The reaction O-TaCl4* + BH3 → O-TaHCl3* + BH2Cl (ligand swap with a co-reactant; following O-H* + TaCl5 → O-TaCl4* + HCl; the grafted Ta is bonded to one O and one OH of the surface) on α-cristobalite SiO2(101) surface with a single-silanol density of 4.9 nm⁻² (1.63 nm² slab cell) was studied in transition-state theory on rev-vdW-DF2//r²SCAN+rVV10 (remark: not checked against measurements; the products lie above the transition state; the saddle may be that of another motion), where its common logarithm of the barrier-crossing frequency per free site, in s⁻¹, from the gas at 1 Torr and 100 °C equals -0.2, its common logarithm of the barrier-crossing frequency per free site, in s⁻¹, from the gas at 1 Torr and 200 °C equals 0.8, its common logarithm of the barrier-crossing frequency per free site, in s⁻¹, from the gas at 1 Torr and 300 °C equals 1.4, its common logarithm of the barrier-crossing frequency per free site, in s⁻¹, from the gas at 1 Torr and 400 °C equals 1.9, its log10(k/s⁻¹) from the adsorbed state at 100 °C equals 0.7 and its log10(k/s⁻¹) from the adsorbed state at 200 °C equals 3.8.
Within r²SCAN-D4//ωB97X-D3(BJ), the electron-impact fragmentation of LaCl3(PH3) gas into the cation LaCl2(PH3)⁺ and the atomic anion Cl⁻ (remark: not checked against measurements) is found to have a 0 K thermochemical limit for the reaction of 7.16 eV.
Within harmonic transition-state theory on RPBE//rev-vdW-DF2, the reaction SiH(CH3)2* → SiHCH3* + CH3* on Cu(111) is found to have a decadic logarithm of the forward rate coefficient in s⁻¹ at 200 °C of -2.5, a decadic logarithm of the forward rate coefficient in s⁻¹ at 300 °C of 0.2, a decadic logarithm of the forward rate coefficient in s⁻¹ at 400 °C of 2.0 and a log10 kb (s⁻¹ per site, unit coverages) at 300 °C of 8.8.
Within rev-vdW-DF2, surface-bound CCCC on aluminum-terminated Al3Ta(110) is found to have a closest C(ads)–Al(surf) contact of 1.92 Å, a closest C(ads)–Ta(surf) contact of 2.26 Å and a max. C-C bond length (adsorbate) of 1.48 Å.
A Si atom (bonded to 2 O at 1.64 to 1.65 Å and 2 Si at 2.33 to 2.35 Å; 3.9 Å from the defect's centre; 0.8 Å into the Si0.75Ge0.25 from the interface) at interstitial H (charge +1; 1.4 Å into the amorphous SiO2 from the interface) in a stack of SiO2 on the (001) surface of Si0.75Ge0.25 constrained in plane to the silicon lattice was studied in PBEsol ΔSCF on HSE06 geometries (remark: atoms' shifts narrowly missed their lab check; one small model of the interface; the alloy is an ordered stand-in; the frozen core made Si's shifts 12% too large in test molecules), where its EB(Si 2p, with defect) − EB(Si 2p, same atom without defect) equals 0.32 eV, its Si 2p initial-state shift referenced to the same atom without the defect equals 0.36 eV and its final-state term of ΔEB(Si 2p) relative to the same atom in the defect-free model equals -0.04 eV.
Within rev-vdW-DF2, the reaction SiFI* → SiF* + I* on Ni/Si-terminated NiSi(010) (axes b < a < c) (remark: this method missed its lab check) is found to have a transition-state energy relative to the adsorbed reactant of 0.22 eV.
the gas-phase dissociative ionization e⁻ + AsH(OMe) → As(OMe) + H⁺ + 2 e⁻ was studied in PBE0-D3(BJ)//ωB97X-D3(BJ) (remark: not checked against measurements), where its 0 K thermochemical limit for the reaction equals 16.42 eV.
Within PBE0-D3(BJ)//ωB97X-D3(BJ), the gas-phase ion-pair formation e⁻ + Re(O)Me → ReO⁻ + CH3⁺ + e⁻ (remark: not checked against measurements) is found to have a 0 K thermochemical limit for the reaction of 11.80 eV.
The reaction Si-O + HBr → Si-Br + H-O of one molecule with one Si-O bond in P-doped amorphous SiO2 (PSG) with eight Si atoms for every P atom (simulation cell Si32P4O74) (at one 1.63 Å bond picked for a low product, with the attacked Si bonded to 4 O, and the leaving O to 2 Si at an angle of 137° to the bond, at the transition state) was studied in r²SCAN+rVV10 (remark: the glass is a bond-switching model), where its partial charge of the attacked silicon from Bader analysis equals 3.20 e, its Bader effective charge of the departing O atom equals -1.54 e, its QTAIM charge of the molecule's Br atom equals -0.67 e and its partial charge (Bader) on the transferred H equals 0.66 e.
the gas-phase dissociation Ru(Me-amd)(CO)⁺ → Ru(Me-amd) + CO⁺ (Me-amd: N,N'-dimethylacetamidinato) was studied in ωB97M-V//ωB97X-D3(BJ) (remark: not checked against measurements; a ground state's spin is unsure), where its fragmentation energy at 0 K equals 10.11 eV.
adsorbed TiBr4 on bare Mo(110) (coverage 0.89 per nm², reacted: split into TiBr2 (on Mo) and 2 × Br (on Mo), 2 Br-Ti bonds opened) was studied in vdW-DF2 (remark: the same calculation in r2SCAN+rVV10 missed its lab check; other products may be lower), where its reactive adsorption energy from the gas (negative if exothermic) equals -2.83 eV.
The reaction MoOF4 → MoOF3* + F* on model native oxide of Mo: a-MoO3, 4.1 OH nm⁻² (at a gas pressure of 10 Pa, in a 1.46 nm² simulation cell) was studied in transition-state theory on HSE06-D3(BJ)//r²SCAN+rVV10 (remark: r2SCAN+rVV10 missed its lab check on sticking probabilities; from a constrained structure, not a true saddle; one patch of a glass that a learned potential made; the product can fall back, so it assumes a further step that takes 1 s; with estimated vibrations), where its log10 of net reaction events per site per second at 150 °C, disregarding competing reactions equals -5.5, its log10 of net reaction events per site per second at 250 °C, disregarding competing reactions equals -6.5, its log10 of net reaction events per site per second at 350 °C, disregarding competing reactions equals -7.6 and its log10 of net reaction events per site per second at 450 °C, disregarding competing reactions equals -8.3.